Computed values

At the r²SCAN level, NpPtGa5 [P4/mmm] shows a Drude plasma frequency of 3.79 eV, an RMS Fermi velocity of 5.24 ×10⁵ m/s, a ρ$_{0λ}$ product of 19.4 ×10⁻¹⁶ Ω m², a lowest plasma frequency ω$_{p}$ of 2.80 eV, a highest plasma frequency ω$_{p}$ in any direction of 4.19 eV and an electrical resistivity times electron mean free path (ρ·λ) for transport along the best axis of 16.3 ×10⁻¹⁶ Ω m². At the r²SCAN level, Sc4CoIr2 [R-3m] shows a Drude plasma frequency of 2.53 eV, an RMS Fermi velocity of 2.90 ×10⁵ m/s, a ρ$_{0λ}$ product of 24.7 ×10⁻¹⁶ Ω m², a lowest plasma frequency ω$_{p}$ of 2.52 eV, a highest plasma frequency ω$_{p}$ in any direction of 2.54 eV and an electrical resistivity times electron mean free path (ρ·λ) for transport along the best axis of 23.9 ×10⁻¹⁶ Ω m². According to r²SCAN, Sc2Mn3Ru [C2/m] has a Drude plasma frequency of 3.06 eV, an RMS Fermi velocity of 3.05 ×10⁵ m/s, a ρ$_{0λ}$ product of 17.7 ×10⁻¹⁶ Ω m², a lowest plasma frequency ω$_{p}$ of 2.82 eV, a highest plasma frequency ω$_{p}$ in any direction of 3.39 eV and an electrical resistivity times electron mean free path (ρ·λ) for transport along the best axis of 13.6 ×10⁻¹⁶ Ω m². At the r²SCAN level, NiYAs$_{2}$ [#129] shows a Drude plasma frequency of 4.11 eV, an RMS Fermi velocity of 3.76 ×10⁵ m/s, a ρ$_{0λ}$ product of 13.3 ×10⁻¹⁶ Ω m², a lowest plasma frequency ω$_{p}$ of 2.68 eV, a highest plasma frequency ω$_{p}$ in any direction of 4.67 eV and an electrical resistivity times electron mean free path (ρ·λ) for transport along the best axis of 10.4 ×10⁻¹⁶ Ω m². According to r²SCAN, Nb2Ni2Sn [Cmmm] has a Drude plasma frequency of 4.22 eV, an RMS Fermi velocity of 4.26 ×10⁵ m/s, a ρ$_{0λ}$ product of 12.1 ×10⁻¹⁶ Ω m², a lowest plasma frequency ω$_{p}$ of 3.28 eV, a highest plasma frequency ω$_{p}$ in any direction of 5.03 eV and an electrical resistivity times electron mean free path (ρ·λ) for transport along the best axis of 8.50 ×10⁻¹⁶ Ω m². According to r²SCAN, Ti5WC6 [C2/m] has a Drude plasma frequency of 4.78 eV, an RMS Fermi velocity of 5.55 ×10⁵ m/s, a ρ$_{0λ}$ product of 12.5 ×10⁻¹⁶ Ω m², a lowest plasma frequency ω$_{p}$ of 4.48 eV, a highest plasma frequency ω$_{p}$ in any direction of 5.08 eV and an electrical resistivity times electron mean free path (ρ·λ) for transport along the best axis of 11.2 ×10⁻¹⁶ Ω m². According to r²SCAN+rVV10, AuBiTe [#156] has a Drude plasma frequency of 5.27 eV, an RMS Fermi velocity of 9.05 ×10⁵ m/s, a ρ$_{0λ}$ product of 17.3 ×10⁻¹⁶ Ω m², a lowest plasma frequency ω$_{p}$ of 5.22 eV, a highest plasma frequency ω$_{p}$ in any direction of 5.36 eV and an electrical resistivity times electron mean free path (ρ·λ) for transport along the best axis of 16.5 ×10⁻¹⁶ Ω m². At the r²SCAN level, Hf$_{3}$N [#167] shows a Drude plasma frequency of 2.98 eV, an RMS Fermi velocity of 3.00 ×10⁵ m/s, a ρ$_{0λ}$ product of 17.6 ×10⁻¹⁶ Ω m², a lowest plasma frequency ω$_{p}$ of 2.57 eV, a highest plasma frequency ω$_{p}$ in any direction of 3.66 eV and an electrical resistivity times electron mean free path (ρ·λ) for transport along the best axis of 12.5 ×10⁻¹⁶ Ω m². At the r²SCAN level, ZnAu$_{3}$Ca$_{2}$ [#25] shows a Drude plasma frequency of 5.68 eV, an RMS Fermi velocity of 7.99 ×10⁵ m/s, a ρ$_{0λ}$ product of 12.9 ×10⁻¹⁶ Ω m², a lowest plasma frequency ω$_{p}$ of 4.77 eV, a highest plasma frequency ω$_{p}$ in any direction of 6.20 eV and an electrical resistivity times electron mean free path (ρ·λ) for transport along the best axis of 10.8 ×10⁻¹⁶ Ω m². At the r²SCAN level, PtTi$_{5}$Sb$_{2}$ [#140] shows a Drude plasma frequency of 2.20 eV, an RMS Fermi velocity of 2.12 ×10⁵ m/s, a ρ$_{0λ}$ product of 23.3 ×10⁻¹⁶ Ω m², a lowest plasma frequency ω$_{p}$ of 1.78 eV, a highest plasma frequency ω$_{p}$ in any direction of 2.87 eV and an electrical resistivity times electron mean free path (ρ·λ) for transport along the best axis of 14.7 ×10⁻¹⁶ Ω m². At the r²SCAN level, CuHf [#129] shows a Drude plasma frequency of 4.87 eV, an RMS Fermi velocity of 5.23 ×10⁵ m/s, a ρ$_{0λ}$ product of 11.4 ×10⁻¹⁶ Ω m², a lowest plasma frequency ω$_{p}$ of 3.77 eV, a highest plasma frequency ω$_{p}$ in any direction of 5.34 eV and an electrical resistivity times electron mean free path (ρ·λ) for transport along the best axis of 9.56 ×10⁻¹⁶ Ω m². At the r²SCAN level, Ga$_{3}$NiMg$_{3}$ [#12] shows a Drude plasma frequency of 5.66 eV, an RMS Fermi velocity of 8.05 ×10⁵ m/s, a ρ$_{0λ}$ product of 13.1 ×10⁻¹⁶ Ω m², a lowest plasma frequency ω$_{p}$ of 4.37 eV, a highest plasma frequency ω$_{p}$ in any direction of 6.88 eV and an electrical resistivity times electron mean free path (ρ·λ) for transport along the best axis of 9.56 ×10⁻¹⁶ Ω m². At the r²SCAN level, Y2RhAs [Amm2] shows a Drude plasma frequency of 0.96 eV, an RMS Fermi velocity of 2.76 ×10⁵ m/s, a ρ$_{0λ}$ product of 165 ×10⁻¹⁶ Ω m², a lowest plasma frequency ω$_{p}$ of 0.56 eV, a highest plasma frequency ω$_{p}$ in any direction of 1.11 eV and an electrical resistivity times electron mean free path (ρ·λ) for transport along the best axis of 114 ×10⁻¹⁶ Ω m². According to r²SCAN, AgAu5 [P-62m] has a Drude plasma frequency of 8.10 eV, an RMS Fermi velocity of 12.8 ×10⁵ m/s, a ρ$_{0λ}$ product of 9.76 ×10⁻¹⁶ Ω m², a lowest plasma frequency ω$_{p}$ of 8.03 eV, a highest plasma frequency ω$_{p}$ in any direction of 8.13 eV and an electrical resistivity times electron mean free path (ρ·λ) for transport along the best axis of 9.69 ×10⁻¹⁶ Ω m². At the r²SCAN level, Pd$_{8}$Sc [#139] shows a Drude plasma frequency of 5.04 eV, an RMS Fermi velocity of 3.62 ×10⁵ m/s, a ρ$_{0λ}$ product of 9.05 ×10⁻¹⁶ Ω m², a lowest plasma frequency ω$_{p}$ of 4.96 eV, a highest plasma frequency ω$_{p}$ in any direction of 5.20 eV and an electrical resistivity times electron mean free path (ρ·λ) for transport along the best axis of 8.23 ×10⁻¹⁶ Ω m². At the r²SCAN level, V$_{5}$Ge$_{2}$Si [#140] shows a Drude plasma frequency of 1.36 eV, an RMS Fermi velocity of 1.58 ×10⁵ m/s, a ρ$_{0λ}$ product of 48.1 ×10⁻¹⁶ Ω m², a lowest plasma frequency ω$_{p}$ of 1.35 eV, a highest plasma frequency ω$_{p}$ in any direction of 1.37 eV and an electrical resistivity times electron mean free path (ρ·λ) for transport along the best axis of 46.5 ×10⁻¹⁶ Ω m². At the r²SCAN level, LaPd2Ge3 [I4/mmm] shows a Drude plasma frequency of 4.24 eV, an RMS Fermi velocity of 5.44 ×10⁵ m/s, a ρ$_{0λ}$ product of 15.7 ×10⁻¹⁶ Ω m², a lowest plasma frequency ω$_{p}$ of 2.59 eV, a highest plasma frequency ω$_{p}$ in any direction of 4.86 eV and an electrical resistivity times electron mean free path (ρ·λ) for transport along the best axis of 12.1 ×10⁻¹⁶ Ω m². At the r²SCAN level, Zn$_{3}$Tb [#62] shows a Drude plasma frequency of 3.66 eV, an RMS Fermi velocity of 4.66 ×10⁵ m/s, a ρ$_{0λ}$ product of 18.0 ×10⁻¹⁶ Ω m², a lowest plasma frequency ω$_{p}$ of 3.26 eV, a highest plasma frequency ω$_{p}$ in any direction of 4.01 eV and an electrical resistivity times electron mean free path (ρ·λ) for transport along the best axis of 14.6 ×10⁻¹⁶ Ω m². According to r²SCAN, Pt$_{15}$Mg$_{4}$Y [#123] has a Drude plasma frequency of 4.80 eV, an RMS Fermi velocity of 3.84 ×10⁵ m/s, a ρ$_{0λ}$ product of 9.42 ×10⁻¹⁶ Ω m², a lowest plasma frequency ω$_{p}$ of 3.89 eV, a highest plasma frequency ω$_{p}$ in any direction of 5.20 eV and an electrical resistivity times electron mean free path (ρ·λ) for transport along the best axis of 7.99 ×10⁻¹⁶ Ω m². According to r²SCAN, Al$_{4}$InZn$_{3}$La$_{2}$ [#115] has a Drude plasma frequency of 3.80 eV, an RMS Fermi velocity of 7.06 ×10⁵ m/s, a ρ$_{0λ}$ product of 26.0 ×10⁻¹⁶ Ω m², a lowest plasma frequency ω$_{p}$ of 2.89 eV, a highest plasma frequency ω$_{p}$ in any direction of 4.19 eV and an electrical resistivity times electron mean free path (ρ·λ) for transport along the best axis of 22.9 ×10⁻¹⁶ Ω m². At the r²SCAN level, Zn$_{6}$AgCu [#123] shows a Drude plasma frequency of 8.28 eV, an RMS Fermi velocity of 14.2 ×10⁵ m/s, a ρ$_{0λ}$ product of 10.6 ×10⁻¹⁶ Ω m², a lowest plasma frequency ω$_{p}$ of 8.14 eV, a highest plasma frequency ω$_{p}$ in any direction of 8.55 eV and an electrical resistivity times electron mean free path (ρ·λ) for transport along the best axis of 10.1 ×10⁻¹⁶ Ω m². At the r²SCAN level, Fe$_{4}$MnHf [#216] shows a Drude plasma frequency of 3.35 eV, an RMS Fermi velocity of 3.12 ×10⁵ m/s, a ρ$_{0λ}$ product of 15.3 ×10⁻¹⁶ Ω m² and a degree of transport spin polarisation of 49 %. According to r²SCAN, Ga$_{3}$Cu$_{4}$La$_{2}$Si [#115] has a Drude plasma frequency of 4.41 eV, an RMS Fermi velocity of 5.28 ×10⁵ m/s, a ρ$_{0λ}$ product of 14.3 ×10⁻¹⁶ Ω m², a lowest plasma frequency ω$_{p}$ of 3.24 eV, a highest plasma frequency ω$_{p}$ in any direction of 4.88 eV and an electrical resistivity times electron mean free path (ρ·λ) for transport along the best axis of 11.8 ×10⁻¹⁶ Ω m². According to r²SCAN, Sn$_{2}$IrRhSr [#129] has a Drude plasma frequency of 3.35 eV, an RMS Fermi velocity of 4.61 ×10⁵ m/s, a ρ$_{0λ}$ product of 21.7 ×10⁻¹⁶ Ω m², a lowest plasma frequency ω$_{p}$ of 2.00 eV, a highest plasma frequency ω$_{p}$ in any direction of 3.85 eV and an electrical resistivity times electron mean free path (ρ·λ) for transport along the best axis of 16.5 ×10⁻¹⁶ Ω m². According to r²SCAN, La3Pd4Zn4 [C2/m] has a Drude plasma frequency of 3.81 eV, an RMS Fermi velocity of 4.44 ×10⁵ m/s, a ρ$_{0λ}$ product of 16.0 ×10⁻¹⁶ Ω m², a lowest plasma frequency ω$_{p}$ of 3.22 eV, a highest plasma frequency ω$_{p}$ in any direction of 4.35 eV and an electrical resistivity times electron mean free path (ρ·λ) for transport along the best axis of 12.6 ×10⁻¹⁶ Ω m². At the r²SCAN level, Sc$_{4}$Sb$_{3}$ [#12] shows a Drude plasma frequency of 1.90 eV, an RMS Fermi velocity of 2.39 ×10⁵ m/s, a ρ$_{0λ}$ product of 36.0 ×10⁻¹⁶ Ω m², a lowest plasma frequency ω$_{p}$ of 1.50 eV, a highest plasma frequency ω$_{p}$ in any direction of 2.31 eV and an electrical resistivity times electron mean free path (ρ·λ) for transport along the best axis of 26.3 ×10⁻¹⁶ Ω m². At the r²SCAN level, Pd$_{2}$RhCa$_{4}$ [#166] shows a Drude plasma frequency of 2.70 eV, an RMS Fermi velocity of 4.50 ×10⁵ m/s, a ρ$_{0λ}$ product of 31.3 ×10⁻¹⁶ Ω m², a lowest plasma frequency ω$_{p}$ of 2.57 eV, a highest plasma frequency ω$_{p}$ in any direction of 2.76 eV and an electrical resistivity times electron mean free path (ρ·λ) for transport along the best axis of 29.4 ×10⁻¹⁶ Ω m². According to r²SCAN, Ag$_{2}$RhY$_{3}$ [#164] has a Drude plasma frequency of 5.02 eV, an RMS Fermi velocity of 5.61 ×10⁵ m/s, a ρ$_{0λ}$ product of 11.5 ×10⁻¹⁶ Ω m², a lowest plasma frequency ω$_{p}$ of 4.91 eV, a highest plasma frequency ω$_{p}$ in any direction of 5.08 eV and an electrical resistivity times electron mean free path (ρ·λ) for transport along the best axis of 11.2 ×10⁻¹⁶ Ω m². According to r²SCAN, BiSn$_{2}$Ag$_{2}$ [#127] has a Drude plasma frequency of 5.72 eV, an RMS Fermi velocity of 7.88 ×10⁵ m/s, a ρ$_{0λ}$ product of 13.0 ×10⁻¹⁶ Ω m², a lowest plasma frequency ω$_{p}$ of 5.51 eV, a highest plasma frequency ω$_{p}$ in any direction of 6.13 eV and an electrical resistivity times electron mean free path (ρ·λ) for transport along the best axis of 11.6 ×10⁻¹⁶ Ω m². At the r²SCAN level, PdRhMgSc [#216] shows a Drude plasma frequency of 4.24 eV, an RMS Fermi velocity of 4.68 ×10⁵ m/s and a ρ$_{0λ}$ product of 14.2 ×10⁻¹⁶ Ω m². At the r²SCAN level, CrV$_{5}$ [#65] shows a Drude plasma frequency of 6.20 eV, an RMS Fermi velocity of 3.90 ×10⁵ m/s, a ρ$_{0λ}$ product of 5.49 ×10⁻¹⁶ Ω m², a lowest plasma frequency ω$_{p}$ of 5.75 eV, a highest plasma frequency ω$_{p}$ in any direction of 6.96 eV and an electrical resistivity times electron mean free path (ρ·λ) for transport along the best axis of 4.16 ×10⁻¹⁶ Ω m². According to r²SCAN, fluorite-type AmO$_{2}$ has a Drude plasma frequency of 3.10 eV, an RMS Fermi velocity of 2.62 ×10⁵ m/s, a ρ$_{0λ}$ product of 13.5 ×10⁻¹⁶ Ω m² and a degree of transport spin polarisation of 100 %.